[SevenNet-l3i5 (machine-learned potential)] Pb3SnO (space group Pm-3m) (remark: without LO-TO splitting): highest Γ-point phonon frequency = 51 1/cm